First-principles data

GaSb in R-3m, #166
functional: PET-OMAD-S (machine-learned potential)
ΔH<sub>f</sub>: -0.05 eV/atom
measured: GaSb (F-43m): formation enthalpy -0.2168 eV/atom (298 K)

Ba<sub>4</sub>Hf<sub>3</sub>SnO<sub>12</sub> in P4/mmm, #123
functional: GGA-PBEsol
Voigt–Reuss–Hill shear modulus: 103.5 GPa
VRH-averaged elastic modulus E: 256.9 GPa
ν<sub>H</sub>: 0.241
polycrystalline longitudinal sound velocity: 6.113 km/s
transverse acoustic velocity v<sub>T</sub> in polycrystalline form: 3.572 km/s